DFT results

We ran harmonic transition-state theory on RPBE//rev-vdW-DF2 on the reaction SiH3SiH* → SiH3* + SiH* on Si/Ti-terminated C54-TiSi2(131) (axes a < b < c) and found that its common logarithm of the rate constant of the back reaction in s⁻¹ per site, at 300 °C and unit coverages is 6.1.